Formula & Symmetry & Case & Functional & Result \\
\hline
cubic CaPbSn$_2$O$_6$ & No. 225 & - & DFT-PBEsol & formation energy per atom -1.80 eV per atom \\
MoRu3Si2 & P4/mmm & - & DFT-r2SCAN & bulk modulus B$_0$ 290 GPa \\
double perovskite NaLa$_2$TaO$_6$ & - & (001) in-plane biaxial strain of -1.5% & M06-HF & calculated E$_g$ 12.72 eV \\
TiTa3B4 & Pmm2 & +2.4% uniaxial strain along [001], other dimensions held & DFT-PBEsol & D(E) averaged from about 0.2 eV below to about 0.2 eV above E$_F$ 0.245 states/eV per atom; E$_{strain}$ 9.912 meV per atom; stress along the uniaxial loading direction (positive for tension) 11.73 GPa \\